RPBE run on asymmetric coincidence-site-lattice GB in bcc Mo, Σ = 75, 52.2°, (3 -4 0)/(2 -11 10), with H interstitial, rank 24 among 210 sites, lowest MLIP energy first, solute density 0.67 nm⁻² (remark: not checked against measurements) finished: segregation energy from its most stable site in bulk Mo (negative if bound) = -0.61 eV